Calculated properties

Rh2S6SiZn (No. 166) / r2SCAN+rVV10 / atomic volume 17.3 Å^3/atom
Bi2CoO5 (No. 1) / r2SCAN+U+rVV10 / density 8.98 g/cm^3 / E_hull (compound itself excluded from the hull) 17 meV atom⁻¹
MnNb3 (No. 65) / DFT (r2SCAN) / calculated Eg 0.00 eV
Cu2La2O10Tc3 (No. 14), (100) facet / r2SCAN+U / E_surf 0.58 J/m^2